orthorhombic VSO4 (Cmcm), temperature: 300 by r2SCAN (remark: without scattering by spins) → lattice thermal conductivity along the most conductive direction at room temperature (BTE, r2SCAN) 18.57 W m⁻¹ K⁻¹, isotopically pure average lattice thermal conductivity at room temperature (r2SCAN, BTE) 14.41 W m⁻¹ K⁻¹, BTE-calculated LTC along the a axis at room temperature using r2SCAN 18.57 W m⁻¹ K⁻¹, r2SCAN lattice thermal conductivity κL in the b direction at room temperature from the phonon Boltzmann equation 11.56 W m⁻¹ K⁻¹, κL,c(300 K) from DFT (r2SCAN) + phonon BTE 12.96 W m⁻¹ K⁻¹
rhombohedral InSbSi2Te6 (R3), temperature: 300 by r2SCAN+rVV10 → lattice thermal conductivity along the most conductive direction at room temperature (BTE, r2SCAN) 2.27 W m⁻¹ K⁻¹, isotopically pure average lattice thermal conductivity at room temperature (r2SCAN, BTE) 1.75 W m⁻¹ K⁻¹, 4-phonon to total scattering rate ratio for heat-carrying modes (phonon BTE, r2SCAN, 300 K) 5.5 %, MFP below which phonons contribute 50% of κ_lat at room temperature (r²SCAN, BTE) 46.7 nm, BTE-calculated LTC along the a axis at room temperature using r2SCAN 2.27 W m⁻¹ K⁻¹, r2SCAN lattice thermal conductivity κL in the b direction at room temperature from the phonon Boltzmann equation 2.27 W m⁻¹ K⁻¹
monoclinic Si2TeS (P2_1), temperature: 300 by r2SCAN+rVV10 → lattice thermal conductivity along the most conductive direction at room temperature (BTE, r2SCAN) 13.38 W m⁻¹ K⁻¹, isotopically pure average lattice thermal conductivity at room temperature (r2SCAN, BTE) 8.26 W m⁻¹ K⁻¹, 4-phonon to total scattering rate ratio for heat-carrying modes (phonon BTE, r2SCAN, 300 K) 14.7 %, MFP below which phonons contribute 50% of κ_lat at room temperature (r²SCAN, BTE) 23.8 nm, BTE-calculated LTC along the a axis at room temperature using r2SCAN 9.70 W m⁻¹ K⁻¹, r2SCAN lattice thermal conductivity κL in the b direction at room temperature from the phonon Boltzmann equation 13.38 W m⁻¹ K⁻¹
monoclinic VSn2Pb4SbO13 (P2_1), temperature: 300 by r2SCAN → lattice thermal conductivity along the most conductive direction at room temperature (BTE, r2SCAN) 1.35 W m⁻¹ K⁻¹, isotopically pure average lattice thermal conductivity at room temperature (r2SCAN, BTE) 1.15 W m⁻¹ K⁻¹, 4-phonon to total scattering rate ratio for heat-carrying modes (phonon BTE, r2SCAN, 300 K) 15.9 %, MFP below which phonons contribute 50% of κ_lat at room temperature (r²SCAN, BTE) 5.0 nm, BTE-calculated LTC along the a axis at room temperature using r2SCAN 0.99 W m⁻¹ K⁻¹, r2SCAN lattice thermal conductivity κL in the b direction at room temperature from the phonon Boltzmann equation 1.35 W m⁻¹ K⁻¹